With MACE-MPA-0 (machine-learned potential), we obtain for Co2Ni5RuGe2Si6 in P1 a mixing enthalpy with respect to R3 CoNi3GeSi3 and R3 CoRu3GeSi3 of -2.421 meV atom⁻¹.